DFT results

Task: estimate the r2SCAN shifted to the HSE06 gap result for BaCa3(CO3)4 [R32].
Answer: refractive index at long wavelengths 1.61, electronic permittivity 2.61, refractive index at 589 nm 1.63, birefringence at long wavelengths 0.146, birefringence at 589 nm 0.154 and Abbe number 63

Q: What does r2SCAN+rVV10 give for monoclinic NaPb2LaI8 [P2/m, No. 10]?
A: The field gradient Vzz (La) is -1.69 ×10²¹ V/m², the field gradient's asymmetry (La) is 0.97, the quadrupole coupling size (La) is 8.42 MHz and the highest NQR line (La) is 1.62 MHz.

Q: What does r²SCAN give for tetragonal La8Rh5Pd [I-4, No. 82]?
A: The mean Bader basin volume (La) is 23.7 Å³, the mean Bader basin volume (Rh) is 29.7 Å³ and the mean Bader basin volume (Pd) is 29.8 Å³.

Q: What does r²SCAN give for La2Au5Zn5 [Pmmm]?
A: The colour CIELAB (L*) is 85, the colour CIELAB (a*) is -3, the colour CIELAB (b*) is 14 and the colour CIELAB (C*) is 14.

Task: estimate the r²SCAN result for cubic Y12Fe6Al [Im-3, No. 204].
Answer: nearest neighbours (Fe–Fe) 2.19 Å, nearest neighbours (Y–Fe) 2.78 Å and nearest neighbours (Y–Al) 3.45 Å

Q: What does r2SCAN+rVV10 give for orthorhombic Sc5SbTe4 [Immm, No. 71]?
A: The electrons per atom (filled shells, Te 5s) is 1.7, the band centre from the Fermi level (filled shells, Te 5s) is -12.92 eV, the electrons per atom (filled shells, Te 5p) is 4.7 and the band centre from the Fermi level (filled shells, Te 5p) is -4.61 eV.

Task: estimate the r²SCAN result for PuCoSn [P-62m].
Answer: states at the Fermi level per eV per atom of its element (Pu 6d) 0.32, states at the Fermi level per eV per atom of its element (Pu 5f) 1.92, states at the Fermi level per eV per atom of its element (Co 3d) 0.92, states at the Fermi level per eV per atom of its element (Sn 5s) 0.013 and states at the Fermi level per eV per atom of its element (Sn 5p) 0.28

Task: estimate the r2SCAN+rVV10 result for BaB2Te2S6 [P-1].
Answer: elastic constant (C44) 9.3 GPa, elastic constant (C55) 4.8 GPa, elastic constant (C66) 10.7 GPa, elastic constant (C14) -2.1 GPa, elastic constant (C15) -0.2 GPa and elastic constant (C16) 0.3 GPa